DFT results

PBEsol gives ordered Cu2Sn0.5Si0.5S3 (Cm) (-2.4% biaxial strain in the (001) plane) an energy difference ΔE with respect to the unstrained lattice of 10.12 meV/atom and a mean in-plane stress σ_∥ (positive = tensile) of -3.733 GPa.
PBEsol gives L12 Ni3Mn (Pm-3m) a minimum optical phonon frequency ω_min at the Γ point (imaginary modes negative) of 223.5 cm⁻¹.
PET-MAD-S 1.6 (machine-learned potential) gives Li5HF4 (R-3m) a Hill shear modulus of 51.02 GPa, an E_Hill of 120.6 GPa, an elastic stiffness coefficient c11 of 137.9 GPa, an elastic stiffness coefficient c12 of 30.25 GPa, an elastic stiffness coefficient c13 of 22.58 GPa and an elastic stiffness coefficient c33 of 141.5 GPa.
r2SCAN predicts that InAlPBi (Pmc21) (remark: without LO-TO splitting) has a highest phonon wavenumber at q = 0 (without LO–TO splitting) of 365 cm⁻¹.
r2SCAN+rVV10 gives Bi2Cd2Mg (P-3m1) a near-Fermi-level density of states (DOS, window half-width ≈ 0.2 eV) of 0.226 states/eV per atom.
r2SCAN+D3(BJ) predicts that BiSbOS2 (P4/nmm) (+3% biaxial strain in the (001) plane) has an a of 4.007 angstrom, a c of 13.42 angstrom, a ρ_calc of 6.333 g/cm3, an average nearest-neighbour interatomic distance of 2.464 angstrom, a shortest O–X distance (X in the first shell) of 2.352 angstrom and a longest O–X distance (X = first-shell neighbor) of 2.352 angstrom.
HSE06 gives In3KF4 (Pm) a computed band gap of 2.01 eV.
MACE-MPA-0 (machine-learned potential) gives TiLiTe2 (P-3m1) (on the lattice of LiScTe2) (remark: without LO-TO splitting) a highest phonon wavenumber at q = 0 (without LO–TO splitting) of 238 cm⁻¹.
SevenNet-l3i5 (machine-learned potential) gives Sn3Bi2As6 (R3m) a formation enthalpy of -0.03 eV atom⁻¹.
r2SCAN+D3(BJ)-ATM predicts that ordered ZrTe0.25Se0.75 (I4mm) has a near-Fermi-level density of states (DOS, window half-width ≈ 0.4 eV) of 0.541 states/eV per atom and an E_mix (ref. ZrTe and ZrSe, both P4/nmm) of 16.87 meV/atom.
LDA gives ordered Sc0.5Ga0.5N (Pmc2_1) (on the lattice of ScAlN2) (remark: doubtful) a computed band gap of 1.60 eV.
PBEsol gives ordered Cd0.25Zn0.75S (R3m) (at 3 GPa) (remark: without LO-TO splitting) a highest phonon wavenumber at q = 0 (without LO–TO splitting) of 360 cm⁻¹.